amorphous InGaZnO4 (cooled at 3 K/ps), Ga atom (bonded to 4 O; 3.31 Å from the defect) at an O vacancy (charge 0; the missing O was bonded to 2 In and 1 Ga; nearest metals Ga at 1.6 Å, In at 1.8 Å, In at 2.4 Å, Ga at 3.3 Å and Zn at 3.4 Å)
functional: LAK on r2SCAN geometries
remark: such values missed their lab check; a learned potential made the glass
nuclear quadrupole coupling constant C_Q of ⁷¹Ga: -17.7 MHz

In-Ga-Zn oxide (amorphous, 1:3:6 metal atomic ratio), Ga atom (bonded to 4 O; 3.03 Å from the defect) at interstitial H (charge -1; as H on metal; nearest metals Ga at 1.6 Å, In at 2.4 Å, Zn at 2.9 Å, Ga at 2.9 Å and Ga at 3.0 Å)
functional: LAK on r2SCAN geometries
remark: such values missed their lab check; a learned potential made the glass; usually not the lowest form at this charge
nuclear quadrupole coupling constant C_Q of ⁷¹Ga: -28.1 MHz

In-Ga-Zn oxide (amorphous, 2:2:1 metal atomic ratio), Ga atom (bonded to 4 O at 1.83 to 1.88 Å), defect-free, quenched sample 5
functional: r2SCAN
remark: such values missed their lab check; a learned potential made the glass
nuclear quadrupole coupling constant C_Q of ⁷¹Ga: 19.4 MHz
ηQ: 0.38

In-Ga-Zn oxide (amorphous, 3:1:2 metal atomic ratio), Ga atom (bonded to 4 O; 3.25 Å from the defect) at an O vacancy (charge 0; the missing O was bonded to 2 In and 2 Zn; nearest metals Zn at 1.7 Å, In at 2.0 Å, Zn at 2.3 Å, In at 2.5 Å and In at 3.2 Å)
functional: r2SCAN
remark: such values missed their lab check; a learned potential made the glass; it may ionize in a larger cell
nuclear quadrupole coupling constant C_Q of ⁷¹Ga: 18.3 MHz
ηQ: 0.68

amorphous gallium zinc oxide with an atomic Ga:Zn ratio of 5:1, Ga atom (bonded to 4 O at 1.79 to 1.89 Å) (the higher in coupling of 2 such), defect-free, quenched sample 2
functional: HSE06 on r2SCAN geometries
remark: such values missed their lab check; a learned potential made the glass
nuclear quadrupole coupling constant C_Q of ⁷¹Ga: 20.2 MHz

In-Ga-Zn oxide (amorphous, 1:3:2 metal atomic ratio), Ga atom (bonded to 4 O at 1.80 to 1.88 Å), defect-free, quenched sample 1
functional: LAK on r2SCAN geometries
remark: such values missed their lab check; a learned potential made the glass
nuclear quadrupole coupling constant C_Q of ⁷¹Ga: 23.0 MHz

In-Ga-Zn oxide (amorphous, 1:2:1 metal atomic ratio), Ga atom (bonded to 4 O at 1.84 to 1.85 Å), defect-free, quenched sample 1
functional: r2SCAN with semicore states
remark: such values missed their lab check; a learned potential made the glass
nuclear quadrupole coupling constant C_Q of ⁷¹Ga: 11.9 MHz

amorphous gallium zinc oxide with an atomic Ga:Zn ratio of 1:5, Ga atom (bonded to 4 O; 3.98 Å from the defect) at an O vacancy holding one H (charge -1; as H on metal; the missing O was bonded to 1 Ga and 3 Zn; nearest metals Zn at 1.4 Å, Zn at 1.9 Å, Zn at 2.0 Å, Ga at 2.3 Å and Zn at 3.3 Å)
functional: r2SCAN
remark: such values missed their lab check; a learned potential made the glass; it may ionize in a larger cell; metals trap two of the electrons, and in HSE06 such forms are almost never as stable as charge +1; the sign means little, as η is near 1
nuclear quadrupole coupling constant C_Q of ⁷¹Ga: 18.4 MHz
ηQ: 0.90